Simulation summary

compound	space group	case	theory	remark	result	experiment
anti-bixbyite Mg3N2	-	Pd_Mg center, 1 in every 24 substituted	HSE06	-	substitution energy E_sub 3.82 eV	-
monoclinic Ga2S3	-	Te_Ga center (site 1 of 2), 1 in every 24 substituted	HSE06	-	unit-cell parameter a 11.48 Å; lattice parameter b 6.541 Å; lattice constant c 7.103 Å; average distance from the dopant site to its 4 nearest neighbors 2.679 Å; volumetric strain based on volume per atom 1.797 %	-
InAl2B2As5	Cm	-	BEEF-vdW	-	CBM effective mass 0.33 m_0	-
PdCu2Sn2	P-6m2	(11-20) facet, 8.8 Å slab	SOGGA	doubtful	N(E) within ~0.2 eV of E_F 0.492 states/eV per atom	-
Zr5Ni2	C2/c	-	PBEsol	-	bulk modulus K 109 GPa	-
Ru3NiAl6	Amm2	-	MACE-MPA-0 (machine-learned potential)	-	cell volume per atom 13.5 Å³ per atom	-
RbCuCl3	C2/c	Cl_i (q = 0) center, simulation box of 40 atoms	HSE06	doubtful	calculated E_gap (HOMO-LUMO) 1.565 eV; M_tot per cell 3 μB; maximum local spin moment 0.635 μB	-
MoFeIr6	P4/mmm	Vac_Fe (q = 0) center, 32-atom simulation cell, with respect to the elemental phases	r²SCAN+rVV10	not the ground state; doubtful: it includes the strain energy of another functional's geometry	energy of formation 2.47 eV	-
HfTi2Fe3Rh3Ga3	Imm2	-	HISS	doubtful	calculated bandgap energy 1.32 eV	-
Pt3Te2	R32	-	PBEsol	without LO-TO splitting	highest Γ-point phonon frequency 187 cm^-1	-
InGaSTe	R3m	sheet, 2 layers	r²SCAN+D3(BJ)	doubtful	CBM depth below vacuum 4.87 eV	-
α-quartz SiO2	P3121	Vac_Si (q = 0) center, simulation box of 27 atoms	r²SCANh	-	calculated largest spacing between adjacent energy levels near the Fermi level 3.220 eV; calculated E_gap (HOMO-LUMO) 2.017 eV; M_tot per cell 4 μB; maximum local spin moment 0.848 μB	undoped SiO2 (quartz, P3121): band gap = 9.0 eV (approximate)
fergusonite YNbO4	C2/c	Ni_Nb center, 1 in every 4 substituted	BEEF-vdW	-	M_tot per cell 0.998 μB; maximum local spin moment 0.297 μB	-
BaCu2Si	Pmmn	(100) facet, 6.2 Å slab	r²SCAN	-	WF 3.10 eV	-
Mn4CrO8	C2/m	Ni substituting for Mn (site 2 of 3), 1 in 8	HSE06	not the ground state	N(E) within ~0.4 eV of E_F 0.002 states/eV per atom; M_tot per cell 33 μB; maximum local spin moment 4.328 μB	-
Li8N2Te	I41md	Bi_Te center, 1 in every 4 substituted	HSE06	doubtful	M_tot per cell 1 μB	-
V4MoRh5	P4/mmm	Ti substituting for V (site 1 of 2), 25% Ti	rSCAN	-	N(E) within ~0.4 eV of E_F 0.977 states/eV per atom	-
GdPd2Si	Pnma	-	PBEsol	without LO-TO splitting	highest Γ-point phonon frequency 341 cm^-1	-
Cd2TeSe	P3m1	-	r²SCAN	-	CBM effective mass 0.09 m_0	-
PtPd4Ag4	I4/mmm	-	SCAN+rVV10	-	N(E) within ~0.4 eV of E_F 0.603 states/eV per atom	-
Au2Al	Pnma	(100) facet, 6.8 Å slab	PBEsol	-	surface energy γ 1.36 J/m²	-
RhCoPt2	R-3m	(11-20) facet, 4.0 Å slab	PBEsol	-	mean nearest-neighbour (NN) spacing 2.504 Å; slab thickness between the outermost nuclei 2.610 Å; shortest nearest-neighbor distance 2.267 Å	-
L21 ZrCo2Al	-	-	PBEsol+DMFT	-	maximum long-time d-shell magnetic moment in the paramagnetic phase 0.401 μB; highest instantaneous on-site magnetic moment of the d electrons 1.442 μB	-
NaSrCuF6	P312	Ar_i (q = 0) center, simulation box of 27 atoms	HISS	-	calculated largest spacing between adjacent energy levels near the Fermi level 4.725 eV; calculated E_gap (HOMO-LUMO) 4.233 eV; M_tot per cell 6 μB; maximum local spin moment 1.355 μB	-